HSE06@PBE run on 3R-MoSSe [R3m], ε_[112̄0] = +2%, uniaxial finished: calculated minimum vertical band gap = 2.052 eV
PBE+D3(BJ) run on PtNbSe₂Te₂ [P3m1] finished: volume = 22.8 Å³/atom
DFT (PBE) run on Ca₂In₂O₅ [Ima2], biaxial ε∥ = -1%, (001) plane finished: E_strained − E_unstrained = 1.859 meV per atom, mean in-plane normal stress in the tension-positive convention = -2.098 GPa
DFT (PBE) run on bcc copper, under 9 GPa finished: calculated band gap = 0.00 eV [measured: Cu (Fm-3m) at ambient pressure: band gap 0 eV (a metal, no gap)]
DFT (PBE) run on HfTaSe₄, isolated sheet, strained -3% along both in-plane axes finished: lowest optical phonon frequency at Γ (imaginary shown as negative) = 69.86 cm⁻¹
revTPSS run on ordered Li₂CdSn₀.₅Ge₀.₅S₄ [Pm], under 0.5 GPa finished: calculated band gap = 2.38 eV
DFT (PBE) run on Sr₃Ti₂SnO₉ [P4/mmm] finished: volume = 12.8 Å³/atom
DFT (PBEsol) run on Zn₂Ge [Fm3̄m] finished: E_f = 0.09 eV per atom